Simulation summary

1T-PtSe2 / optB88-vdW / density of states within about 0.2 eV of the Fermi energy 0.226 states/eV per atom / average v_F 4.660 10⁵ m/s
rutile MoO2 / LDA / density of states within about 0.2 eV of the Fermi energy 0.297 states/eV per atom
tetragonal AgCo2 (110) [I4/mmm], 7.5 Å film / PBEsol / density of states within about 0.2 eV of the Fermi energy 0.804 states/eV per atom / spin polarization near the Fermi level -65.02 % / largest local magnetic moment (spin contribution) 1.779 μB
C11b PdTi2 / PBEsol / density of states within about 0.2 eV of the Fermi energy 0.619 states/eV per atom / average v_F 4.235 10⁵ m/s